Calculated properties

Task: estimate the r²SCAN result for AgCa₂Pt₃Sn₄ in #115.
Answer: DOS at the Fermi level 0.40 per eV per atom

Q: What does r²SCAN give for NiCoPd2Te6 in R3?
A: The DOS at the Fermi level is 0.55 per eV per atom.

Task: estimate the r²SCAN result for C₂UY in #166.
Answer: DOS at the Fermi level 0.36 per eV per atom

Task: estimate the r²SCAN result for PdS₄Y₆ in #63.
Answer: DOS at the Fermi level 0.47 per eV per atom

Task: estimate the r²SCAN result for CoZr₅ in #8.
Answer: DOS at the Fermi level 1.11 per eV per atom

Task: estimate the r²SCAN+rVV10 result for Ag₅Bi₂Br₁₂ in #2.
Answer: DOS at the Fermi level 0.23 per eV per atom

Task: estimate the r²SCAN result for HfZrFe2 in Fm-3m.
Answer: DOS at the Fermi level 0.37 per eV per atom

Task: estimate the r²SCAN result for GeLa₄Pd₁₂ in #229.
Answer: DOS at the Fermi level 0.27 per eV per atom

Q: What does r²SCAN give for Ge₂Hf₂Ni in #12?
A: The DOS at the Fermi level is 0.52 per eV per atom.

Q: What does r²SCAN+rVV10 give for Ba₂ScSe₅Zn in #36?
A: The DOS at the Fermi level is 0.52 per eV per atom.

Q: What does r²SCAN give for CePd2Ge2 in I4/mmm?
A: The DOS at the Fermi level is 0.57 per eV per atom.

Q: What does r²SCAN give for FeOsP₂Rb in #119?
A: The DOS at the Fermi level is 0.51 per eV per atom.

Q: What does r²SCAN give for Ce₂MnN₃ in #71?
A: The DOS at the Fermi level is 0.70 per eV per atom.

Task: estimate the r²SCAN result for La3Fe2Si4 in C2/m.
Answer: DOS at the Fermi level 0.42 per eV per atom

Task: estimate the r²SCAN result for Y5RuPd2 in Pbam.
Answer: DOS at the Fermi level 0.59 per eV per atom

Task: estimate the r²SCAN result for BPd₂ in #58.
Answer: DOS at the Fermi level 0.26 per eV per atom